## B2 AlPd, under uniaxial strain of -1.6% in the [110] direction
PET-OMAD-S (machine-learned potential) results
E(ε) − E(0): 1.690 meV/atom
stress along the uniaxial loading direction (positive for tension): -2.329 GPa

## AuIn2Sn2 (Aea2), +1.5% biaxial strain parallel to (001)
MACE-MPA-0 (machine-learned potential) results
volume per atom: 26.0 A^3/atom

## Cd2ZnSeTe2 (P3m1)
PBE results
wavenumber of the lowest-lying optical phonon at the Brillouin zone centre (negative if imaginary): 26.89 1/cm

## CoPd (C2/m), +1% biaxial strain parallel to (100)
r2SCAN results
DOS within ~0.2 eV of E_F: 0.870 states/eV per atom
mean Fermi speed: 3.363 10⁵ m/s
spin polarization near the Fermi level: -72.03 %
maximum local spin moment: 2.200 μ_B
E(ε) − E(0): 2.651 meV/atom
direction-averaged in-plane stress σ_ip (positive for tension): 3.078 GPa
measured: unstrained CoPd (phase not stated): ordered moment = 1.97 μB (for Co, neutron diffraction)

## SrSn2 (P6/mmm)
SCAN results
calculated band gap E_g: 0.00 eV

## BeSrF4 (Pmmn)
rev-vdW-DF2 results
ΔE_f: -3.75 eV/atom

## B1 lead monotelluride, +0.8% biaxial strain parallel to (111)
PBEsol results
E(ε) − E(0): 0.749 meV/atom
direction-averaged in-plane stress σ_ip (positive for tension): 0.488 GPa

## SnGe3Se2Te2 (Pm)
rVV10 results
ΔE_f: -0.21 eV/atom